compound & space group & method & μ$_{0M}$ [T] & spin polarization at E$_{F}$ [%] \\
\hline
Y$_{5}$NiBi$_{2}$ & Pnma, orthorhombic & r2SCAN+rVV10 & 0.063 & 34 \\